DFT results

- intermetallic IrCo<sub>2</sub> (space group #187): SevenNet-l3i5 (machine-learned potential) (remark: not the ground state) bulk modulus B 229 GPa
- Ir2NiCu2Al5 (space group Amm2), Cd substituting for Al (next to 6 Al, 6 Cu and 2 Ni), 1 in 20: PET-MAD-S 1.6 (machine-learned potential) substitution energy 0.86 eV
- intermetallic Mg<sub>2</sub>YAu (space group #63), (001)-oriented surface, film 12.0 angstroms in thickness: LDA E<sub>vac</sub> − E<sub>F</sub> 3.42 eV
- CuRb<sub>2</sub>Cl<sub>2</sub>Br<sub>2</sub> (space group #64), (110)-oriented surface, film 9.8 angstroms in thickness: HSE06 electron affinity 5.12 eV
- mercuric sulfide (space group #31): PBEsol (remark: doubtful: two programs disagree under PBEsol) extinction coefficient at 589 nm 1.204
- intermetallic Pd<sub>4</sub>Cd<sub>2</sub>Ag<sub>3</sub> (space group #71): MACE-MPA-0 (machine-learned potential) bulk modulus B 103 GPa
- intermetallic Co<sub>4</sub>PdAl<sub>5</sub> (space group #123), (110)-oriented surface, film 7.9 angstroms in thickness: BEEF-vdW E<sub>vac</sub> − E<sub>F</sub> 5.02 eV
- intermetallic Ta<sub>2</sub>Co<sub>3</sub>Sn (space group #194): r²SCAN lattice parameter a 4.980 Å, lattice parameter c 7.813 Å, crystallographic density D<sub>x</sub> 13.01 g/cm3, mean nearest-neighbour distance 2.506 Å, separation of the closest pair of atoms 2.320 Å